Computed values

Task: estimate the r²SCAN+U result for TiTaO4 [Pc].
Answer: bulk modulus B 206 GPa

Task: estimate the r2SCAN meta-GGA result for Os₂TaAl [No. 225].
Answer: bulk modulus B 291 GPa